DFT results

r²SCAN+rVV10 gives the LaLuO₃ (100)/BaSrTi₂O₆ (100) [perovskite (110)] interface a work of separation of 2.77 J/m², a shortest distance across of 1.98 Å and an interface dipole of -0.55 eV. r²SCAN+rVV10 with HSE06 band edges gives the LaYO₃ (110)/InGaN₂ (100) [wurtzite (11-20)] heterojunction a valence offset (film less substrate) of -1.27 eV and a conduction offset (film less substrate) of 3.49 eV. r²SCAN with HSE06 band edges gives the Ta₂Si/Si (111) contact, with segregated Mo (remark: this method failed its lab check) an electron barrier of 0.55 eV and a hole barrier of 0.57 eV. r²SCAN+rVV10 gives the Ca₃PN (110)/ZnSe (110) interface a work of separation of 0.91 J/m², a shortest distance across of 1.92 Å and an interface dipole of -2.14 eV. r2SCAN predicts that V3Sb on Ge(111) has an interface energy of 1.06 J/m². r²SCAN with HSE06 band edges predicts that the HfB₂/Ga₂AsSb (001) contact (remark: this method failed a lab check: a barrier's change between two contacts on one III–V crystal; this method failed a lab check: a barrier's change between two nitrides or other such compounds on Si or Ge) has an electron barrier of 0.15 eV and a hole barrier of 0.27 eV. r²SCAN+rVV10 with HSE06 band edges predicts that the InN (11-20)/MgO (100) heterojunction has a valence offset (film less substrate) of 0.97 eV and a conduction offset (film less substrate) of -5.04 eV. Experimentally, the interface of MgO with InN has a valence band offset of 1.59 eV (in size, MgO(111) on InN, photoemission) and a conduction band offset of 5.54 eV (in size, MgO(111) on InN, photoemission). r²SCAN with hybrid band edges gives the a-Ta₀.₆Zr₀.₄O₂.₃/GaN insulator-semiconductor interface (remark: a learned potential made the glass) a hole barrier of 1.033 eV. r²SCAN+rVV10 gives the hexagonal NbN (10-10)/Cs₂HgO₂ (001) interface a shortest distance across of 3.27 Å and an interface dipole of 2.93 eV. r²SCAN+rVV10 predicts that the MgPd (110)/KPrO₂ (10-14) interface (remark: this method failed a lab check: work of separation) has a work of separation of 0.71 J/m². r²SCAN+rVV10 gives P21/m In6S7(001) on Fddd RuAl2(001) a work of separation of 1.25 J/m², a shortest distance across of 2.25 Å and an interface dipole of 0.39 eV. r2SCAN predicts that the ZrB₂/GaN (000-1) contact has an interface energy of 0.39 J/m².